Calculated properties

According to r2SCAN+D3(BJ), a neutral aluminum-site vacancy (VAl) (site 1 of 3) in Ga₄Al₃As₆Sb (space group #8) (56-atom cell, μ_i = μ_i(pure element)) (remark: doubtful) has a formation energy of 3.29 eV.

According to r2SCAN, a neutral P-on-Ga antisite in GaAlP2 (space group P2/m) (48-atom cell, from the pure elements) (remark: doubtful) has a formation energy of 2.45 eV.

At the MACE-MPA-0 (machine-learned potential) level, a neutral Ta vacancy in TaPtS2Se2 (space group P3m1) (24-atom cell, from the pure elements) (remark: doubtful: it includes the strain energy of another functional's geometry) shows a formation energy of 2.94 eV.

According to HSE06, neutral antisite indium on the antimony sublattice (InSb) (next to 3 Ga and 1 In) in InGa₃AsSb₃ (space group #160) (32-atom cell, μ_i = μ_i(pure element)) (remark: doubtful: it includes the strain energy of another functional's geometry) has a formation energy of 1.73 eV.

At the HSE06 level, a neutral interstitial helium atom (Heᵢ) in Ta₄NbMo₃ (space group #47) (32-atom cell, μ_i = μ_i(pure element)) (remark: doubtful: it includes the strain energy of another functional's geometry) shows a formation energy of 3.64 eV.

At the vdW-DF2 level, a neutral Li interstitial in Cu2MnSiSe4 (space group I-42m) (32-atom cell, from the pure elements) (remark: doubtful: it includes the strain energy of another functional's geometry) shows a formation energy of -0.32 eV.

According to LDA, a neutral selenium-site vacancy (VSe) (site 3 of 4) in NaTi₅Se₈ (space group #12) (28-atom cell, μ_i = μ_i(pure element)) (remark: doubtful: it includes the strain energy of another functional's geometry) has a formation energy of 3.80 eV.

At the r2SCAN level, the neutral barium self-interstitial (Baᵢ) in BaSrGeO₄ (space group #11) (28-atom cell, μ_i = μ_i(pure element)) shows a formation energy of 1.03 eV.

According to HSE06, a neutral tellurium-site vacancy (VTe) in Y₃AsTe₂ (space group #164) (54-atom cell, μ_i = μ_i(pure element)) (remark: doubtful: it includes the strain energy of another functional's geometry) has a formation energy of 3.65 eV.

According to r2SCAN, a neutral oxygen-site vacancy (VO) in Ba₂AuO₂Cl (space group #166) (42-atom cell, μ_i = μ_i(pure element)) has a formation energy of 3.69 eV.

At the r2SCAN level, a neutral Ca-on-Bi antisite in Ca2GaBi4 (space group I4/mmm) (28-atom cell, from the pure elements) (remark: doubtful) shows a formation energy of -0.42 eV.

At the r2SCAN level, a neutral Ca vacancy (next to 1 Ga and 7 Zn) in Ca6Zn5Ga (space group Cmmm) (36-atom cell, from the pure elements) shows a formation energy of 1.58 eV.

According to PBEsol, a neutral scandium-site vacancy (VSc) in Sc₃PtZn₃Si₂ (space group #157) (27-atom cell, μ_i = μ_i(pure element)) has a formation energy of 3.88 eV.

According to r2SCAN, a neutral Sc-on-Rh antisite (site 2 of 2) in Sc4FeRh3 (space group I4/mmm) (32-atom cell, from the pure elements) has a formation energy of 3.12 eV.

At the PBEsol level, a neutral lanthanum-site vacancy (VLa) (next to 2 Bi, 1 Co, 4 La and 3 Sn) in La₄CoSnBi (space group #11) (28-atom cell, μ_i = μ_i(pure element)) (remark: doubtful: it relaxed to a cell whose proportions differ from the given one's by over 8%) shows a formation energy of 3.01 eV.

At the PBEsol level, a neutral aluminum-site vacancy (VAl) in TaCu₂Al (space group #123) (32-atom cell, μ_i = μ_i(pure element)) shows a formation energy of 1.98 eV.

According to PET-OMat-S (machine-learned potential), a neutral nickel-site vacancy (VNi) in RuNiCu (space group #156) (27-atom cell, μ_i = μ_i(pure element)) has a formation energy of 1.68 eV.

According to r2SCAN, neutral antisite zirconium on the gallium sublattice (ZrGa) in ZrGaAl (space group #62) (24-atom cell, μ_i = μ_i(pure element)) has a formation energy of 3.27 eV.

At the HSE06 level, neutral antisite chromium on the titanium sublattice (CrTi) in Cu₂Ti₃CrS₈ (space group #166) (28-atom cell, μ_i = μ_i(pure element)) (remark: not the ground state; doubtful: it includes the strain energy of another functional's geometry) shows a formation energy of 1.21 eV.

At the r2SCAN level, the neutral gold self-interstitial (Auᵢ) in Ca₂Au₃Zn₆ (space group #157) (33-atom cell, μ_i = μ_i(pure element)) shows a formation energy of -0.02 eV.

According to BEEF-vdW, a neutral O interstitial in Au7In6Sb2 (space group P-3m1) (45-atom cell, from the pure elements) (remark: doubtful: it includes the strain energy of another functional's geometry) has a formation energy of -1.27 eV.

At the LDA level, a neutral zinc-site vacancy (VZn) (site 2 of 2) in MgSn₃Zn₂O₆ (space group #8) (24-atom cell, μ_i = μ_i(pure element)) (remark: doubtful: it includes the strain energy of another functional's geometry) shows a formation energy of 4.52 eV.

At the r2SCAN level, a neutral arsenic-site vacancy (VAs) (site 1 of 6) in InAl₃PAs₃ (space group #6) (32-atom cell, μ_i = μ_i(pure element)) shows a formation energy of 3.47 eV.

According to MACE-MPA-0 (machine-learned potential), a neutral O vacancy (next to 6 Ba) in Ba4RhO6 (space group I4/mmm) (33-atom cell, from the pure elements) has a formation energy of 3.91 eV.